DFT results

rev-vdW-DF2 gives Ta substituting for one N atom 2.1 Å below the (100) surface of TiN (Ta does not stay on-site when relaxed) (remark: metastable, as a structure with a displaced host atom lies over 1 eV lower) a height of Ta above the clean surface's top atoms of -2.52 Å, a displacement of Ta from the lattice site of 0.83 Å, a distance from Ta to the nearest Ti of 2.23 Å, a distance from Ta to the nearest N of 2.30 Å, a Bader charge of Ta of -0.14 e and a largest displacement of a host atom of 0.55 Å.